Calculated properties

Q: What does r²SCAN+rVV10 give for the reaction N-H* + SiH2(NHtBu)2 → N-SiH2(NHtBu)* + tBuNH2 (first ligand exchange) on β-Si3N4(0001) surface with 6.0 NH2/nm² and 6.0 NH/nm² (surface supercell of 1.50 nm²)?
A: The R(H-N) in the transition-state geometry, new bond is 1.36 Å, the R(Si-N) in the transition-state geometry, new bond is 1.89 Å, the d(N–H) at the TS (bond cleaved) is 1.23 Å, the d(Si–N) at the TS (bond cleaved) is 2.01 Å and the minimum possible magnitude of the imaginary frequency at the saddle point is 1069 cm-1.

Task: estimate the r²SCAN+rVV10 result for the reaction Si-H* + SiMe3(NMe2) → Si-SiMe3* + HNMe2 (SiMe3(NMe2) = (dimethylamino)trimethylsilane) on SiO2(101) (α-cristobalite, 4.9 Si-H/nm²) (supercell area of 1.63 nm²).
Answer: H–N separation at the saddle point for the bond that forms 1.03 Å, Si-Si separation at the saddle point (bond formed in the reaction) 3.11 Å, d_TS(Si–H) of the bond cleaved in the reaction 2.42 Å and lower limit on the imaginary-mode wavenumber at the TS 40 cm-1